Simulation summary

| compound | symmetry | functional | result |
|---|---|---|---|
| Rb<sub>3</sub>La<sub>2</sub>PuSe<sub>6</sub> | C2/m, #12 | r2SCAN+rVV10 | mean Rb Bader volume 29.0 Å³; mean La Bader volume 22.4 Å³; mean Pu Bader volume 22.2 Å³; mean Se Bader volume 40.4 Å³ |
| SrRhPdSn2 | P4/nmm | r²SCAN | ρλ along the worst axis 33.6 ×10⁻¹⁶ Ω m² |
| Mn<sub>2</sub>NiAl<sub>3</sub> | P4/mmm, #123 | r²SCAN | magnetic moment per atom 0.0 μB per atom |
| AlCl5 | #8 | r2SCAN + SOC | magnitude of the valence-band spin splitting 0.00 meV; conduction-band spin splitting Δ<sub>c</sub> 0.00 meV |
| TiNiPd | C2/m, #12 | r²SCAN | B<sub>0</sub> 182 GPa |
| Y<sub>2</sub>Cu<sub>4</sub>AlSi<sub>3</sub> | P-4m2, #115 | r²SCAN | R(450 nm) 51 %; R(550 nm) 45 %; R(633 nm) 48 %; R(650 nm) 48 % |
| SrCa<sub>2</sub>Ag<sub>2</sub> | I4/mmm, #139 | r²SCAN | CIELAB lightness L* 88; CIE a* -2; b* 6; chroma C* 6 |
| La<sub>2</sub>MnPd<sub>9</sub> | P4/mmm, #123 | r²SCAN | La 5d electron count per atom (filled states) 2.2; centroid of the occupied La 5d PDOS (E<sub>F</sub> = 0) -2.94 eV; La 4f electron count per atom (filled states) 0.3; centroid of the occupied La 4f PDOS (E<sub>F</sub> = 0) -2.35 eV; Mn 3d electron count per atom (filled states) 5.4; centroid of the occupied Mn 3d PDOS (E<sub>F</sub> = 0) -2.98 eV |
| Y<sub>2</sub>CuSn<sub>6</sub> | Cmmm, #65 | r²SCAN | real part of the dielectric constant at a wavelength of 633 nm -7.9; ε<sub>2</sub> at 633 nm 25 |
| ScZr | Cmcm, #63 | r²SCAN | real part of the dielectric constant at a wavelength of 633 nm 5.5; ε<sub>2</sub> at 633 nm 30 |
| Mg2PdAl3 | P63/mmc | r²SCAN | average volume per atom 17 Å³ per atom |
| Ni15PtAl4 | P4/mmm | r²SCAN | Ni-3d N(E<sub>F</sub>) per eV per Ni atom 0.83; Pt-5d N(E<sub>F</sub>) per eV per Pt atom 1.10; Al-3p N(E<sub>F</sub>) per eV per Al atom 0.14 |
| Sr(NH2)2 | P21/c | r²SCAN | pressure coefficient of the band gap dE_g/dP 60.2 meV/GPa; computed band gap volume deformation potential -1.54 eV; computed direct-gap volume deformation potential a<sub>V</sub> -2.15 eV; K 25.5 GPa |
| Hf<sub>3</sub>GeO<sub>8</sub> | I-42m, #121 | r²SCAN | valence-band separation E<sub>v1</sub> − E<sub>v2</sub> 0.00 eV |
| BiGe2Te4 | Cmcm | r2SCAN+rVV10 | average Bader charge of Bi 0.73 e; average Bader charge of Ge 0.43 e; average Bader charge of Te -0.40 e |
| barium metavanadate | C222, #21 | r²SCAN | electron density-of-states effective mass 4.1 m0; effective density of states in the conduction band at room temperature 2.1e+20 per cm³; energy of the next conduction band above the lowest one 0.04 eV; m<sub>h</sub> 3.5 m0; density-of-states mass m<sub>d</sub>* for holes 4.3 m0; N<sub>v</sub> at room temperature 2.2e+20 per cm³ |
| BaSr<sub>3</sub>Al<sub>8</sub> | R3m, #160 | r²SCAN | ρλ along the worst axis 16.5 ×10⁻¹⁶ Ω m² |
| Ca3Sc2Bi4 | C2/m | r2SCAN+rVV10 | D(E<sub>F</sub>) with spin-orbit interaction 0.13 per eV per atom |
| CuAuBr<sub>4</sub> | C2/c, #15 | r2SCAN+rVV10 | average Bader charge of Cu 0.65 e; average Bader charge of Au 0.52 e; average Bader charge of Br -0.29 e |
| La6Ga2ON | Fm-3m | r2SCAN+rVV10 | average Bader charge of La 1.17 e; average Bader charge of Ga -1.83 e; average Bader charge of O -1.48 e; average Bader charge of N -1.86 e |
| NaBaScCl<sub>6</sub> | P-31c, #163 | r2SCAN+rVV10 | energy above the convex hull 38 meV/atom; atomization energy per atom 4.28 eV atom⁻¹; theoretical density 2.67 g/cc |
| Ni<sub>3</sub>(SeO<sub>3</sub>)<sub>3</sub>·H<sub>2</sub>O | P-1, #2 | r2SCAN+U | magnetic moment per atom 0.0 μB per atom |
| Ac<sub>2</sub>NiMnO<sub>6</sub> | C2/m, #12 | r2SCAN+U shifted to the HSE06 gap | refractive index in the long-wavelength limit 2.36; high-frequency dielectric constant 5.59; real part of the complex refractive index at 589 nm 2.51; static electronic birefringence 0.009; birefringence at 589 nm 0.012; photon energy at which the direct absorption coefficient reaches 1 μm⁻¹ 3.32 eV |
| Y<sub>6</sub>CrGe<sub>2</sub>S<sub>14</sub> | P1, #1 | r2SCAN shifted to the HSE06 gap | refractive index for 589 nm light polarised at an angle of 38° to the a-axis 2.67; refractive index for 589 nm light polarised at an angle of 11° to the b-axis 2.71; refractive index for 589 nm light polarised at an angle of 52° to the a-axis 2.83 |